First-principles data

rock salt ZnO [Fm-3m, no. 225], +1% biaxial (001) strain at constant perpendicular cell length by WC (remark: doubtful: it includes the strain energy of another functional's geometry) => E(ε) − E(0) 3.647 meV per atom